With DFT (PBE), we obtain for rhodochrosite (manganese carbonate) (space group R-3c) (-0.5% biaxial strain in the (10-10) plane) an average electron effective mass of 1.62 m_0.
Calculations on CaCdO₃Sn (space group P4mm) (on the lattice of CaSnZnO3) with DFT-LDA yield a mean density of states in a window of roughly ±0.4 eV centred on E_F of 0.093 states/eV per atom.